Simulation summary

Q: What does PBEsol on HSE06 geometries give for C on O's site next to C on O's site in monoclinic ZrO2 [P21/c] (charge +1, spin 1/2, on the O site with 3 Zr at a mean 2.09 Å and the O site with 3 Zr at a mean 2.09 Å, about C1 symmetry, nucleus: Zr with 6 O at 2.04 to 2.29 Å and 1 C at 2.36 Å, 3.27 Å from the atom with the most spin) (remark: hardly checked against measurements for such a metal; much of the isotropic part may be the PAW potential's error; the isotropic part is numerically unsure by about 3 MHz; the orbital term is left out, and may be large; the isotropic part lacks core polarization)?
A: The isotropic ⁹¹Zr hyperfine coupling a is -20.5 MHz.